First-principles data

r²SCAN run on amorphous gallium zinc oxide with an atomic Ga:Zn ratio of 5:1, Zn atom (neighbours O at 1.89, 1.95, 2.03 and 2.08 Å; nearest metal Ga at 2.99 Å; 3.84 Å from the defect) at interstitial H (charge +1; as a hydroxyl; nearest metals Ga at 2.3 Å, Zn at 2.3 Å, Ga at 2.7 Å, Ga at 3.0 Å and Ga at 3.6 Å) (remark: such values missed their lab check; a learned potential made the glass; the sign means little, as η is near 1) finished: quadrupole coupling C_Q of ⁶⁷Zn = 18.4 MHz, field-gradient asymmetry η = 0.90
HSE06 on r2SCAN geometries run on amorphous In-Ga-Zn oxide (In:Ga:Zn = 1:2:1), Zn atom (bonded to 4 O; 3.12 Å from the defect) at an O vacancy with one H 3.9 Å away (charge -1; as H on metal; the missing O was bonded to 1 In and 2 Ga; the metals nearest to the vacant site are In at 1.4 Å, Ga at 1.7 Å, Zn at 2.2 Å, Ga at 2.8 Å and Zn at 3.6 Å) (remark: such values missed their lab check; a learned potential made the glass; metals trap two of the electrons, and in HSE06 such forms are almost never as stable as charge +1) finished: quadrupole coupling C_Q of ⁶⁷Zn = 13.9 MHz
HSE06 on r2SCAN geometries run on a-In–Ga–Zn–O with cation ratio In:Ga:Zn = 1:1:2, Zn atom (bonded to 4 O; 2.86 Å from the defect) at an O vacancy holding two H (charge +2; as one H on metal and a hydroxyl; the missing O was bonded to 1 Ga and 2 Zn; nearest metals Ga at 1.9 Å, Zn at 2.0 Å, Zn at 2.5 Å, Ga at 3.3 Å and Zn at 3.4 Å) (remark: such values missed their lab check; a learned potential made the glass) finished: quadrupole coupling C_Q of ⁶⁷Zn = -21.6 MHz
LAK on r2SCAN geometries run on amorphous In-Zn oxide (In:Zn = 1:2), Zn atom (neighbours O at 1.94, 1.95 and 1.96 Å; H at 1.78 Å; nearest metal Zn at 3.12 Å; 1.78 Å from the defect) at an O vacancy with two H 4.1 and 4.2 Å away (charge 0; as two H on metals; the missing O was bonded to 4 In; the metals nearest to the vacant site are In at 2.3 Å, In at 2.6 Å, In at 2.6 Å, In at 2.8 Å and Zn at 3.0 Å) (remark: such values missed their lab check; a learned potential made the glass) finished: quadrupole coupling C_Q of ⁶⁷Zn = 23.3 MHz, field-gradient asymmetry η = 0.47